First-principles data

aqueous conversion of [Ca(C2H7O7P2)(H2O)5]⁺ (distorted pentagonal bipyramidal, singlet, ligand bound by 2 phosphoryl O, protonated at alcohol O and phosphoryl O ×3) to [Ca(C2H7O7P2)(H2O)4]⁺ (octahedral, singlet, ligand bound by 2 phosphoryl O, protonated at alcohol O and phosphoryl O ×3), balanced by liquid water; ligand, in any protonation state: 1-hydroxyethane-1,1-diphosphonate by r2SCAN-D4/SMD//B3LYP-D4 with no outer waters (remark: not checked against measurements) => standard Gibbs energy change at 25 °C 11.0 kJ mol⁻¹
aqueous conversion of [Pb(C2H7NO)(OH)]⁺ (distorted trigonal pyramidal, singlet, ligand bound by 1 alcohol OH and 1 amine N, protonated at coordinated alcohol O) to [Pb(C2H7NO)(OH)(H2O)]⁺ (trigonal pyramidal, singlet, ligand bound by 1 amine N, protonated at alcohol O), balanced by liquid water; ligand, in any protonation state: ethanolamine by r2SCAN-D4/SMD//B3LYP-D4 with no outer waters (remark: not checked against measurements) => standard Gibbs energy change at 25 °C -0.3 kJ mol⁻¹